Crystal & System & Theory & Remark & Bond dissociation energy at 0 K [eV] \\
\hline
gas-phase VH$_{2}$ fragmenting into VH and atomic hydrogen & - & ωB97M-V//ωB97X-D3(BJ) & not checked against measurements & 2.55 \\
gas-phase dissociation GeH2(tBu) → GeH(tBu) + H & - & B2GP-PLYP-D3(BJ)//ωB97X-D3(BJ) & not checked against measurements & 2.38 \\
the gas-phase dissociation SiCl2(NHtBu) → SiCl2 + NHtBu & - & r²SCAN-D4//ωB97X-D3(BJ) & not checked against measurements & 2.64 \\
gas-phase dissociation Ti(NMe2)(OH)2 → Ti(NMe2)(OH) + OH & - & CCSD(T)//ωB97X-D3(BJ) & not checked against measurements & 5.47 \\
vapor-phase SiH$_{2}$=NH splitting into neutral SiH$_{2}$N and H fragments & parent molecule: silanimine & ωB97M-V//ωB97X-D3(BJ) & not checked against measurements & 4.63 \\
the gas-phase dissociation LaCl3(PH3) → LaCl2(PH3) + Cl & - & ωB97M-V//ωB97X-D3(BJ) & not checked against measurements & 5.52 \\
the gas-phase dissociation AlCl2(NCO) → AlCl(NCO) + Cl & - & CCSD(T)//ωB97X-D3(BJ) & not checked against measurements & 5.03 \\
CCl → C + Cl (gas phase) & - & CCSD(T)//ωB97X-D3(BJ) & not checked against measurements & 4.07 \\
the gas-phase dissociation MgF(OH) → MgF + OH & - & ωB97M-V//ωB97X-D3(BJ) & not checked against measurements & 4.65 \\
gas-phase dissociation Ag(PMe3) → Ag + PMe3 & - & r²SCAN-D4//ωB97X-D3(BJ) & not checked against measurements & 0.66 \\
gas-phase Ge(O)H$_{2}$ fragmenting into GeH$_{2}$ and atomic oxygen & - & ωB97M-V//ωB97X-D3(BJ) & not checked against measurements & 4.40 \\
cleavage of the Pt(CO)$_{3}$–PH$_{3}$ bond in gas-phase Pt(CO)$_{3}$(PH$_{3}$) & - & PBE0-D3(BJ)//ωB97X-D3(BJ) & not checked against measurements & 0.75 \\
gas-phase dissociation Ir(C4H6) → Ir + 1,3-C4H6 & ligand: butadiene & B2GP-PLYP-D3(BJ)//ωB97X-D3(BJ) & not checked against measurements; includes a large, rough spin-orbit shift & 2.37 \\
gas-phase dissociation BH2(OSiMe3) → BH(OSiMe3) + H & - & ωB97M-V//ωB97X-D3(BJ) & not checked against measurements & 4.38 \\
gas-phase AlFCl fragmenting into AlF and atomic chlorine & - & ωB97M-V//ωB97X-D3(BJ) & not checked against measurements & 2.72 \\
gas-phase dissociation Hdmamp → (CH3)2NCH2C(CH3)2 + OH & parent molecule: 1-dimethylamino-2-methyl-2-propanol & PBE0-D3(BJ)//ωB97X-D3(BJ) & not checked against measurements & 3.82 \\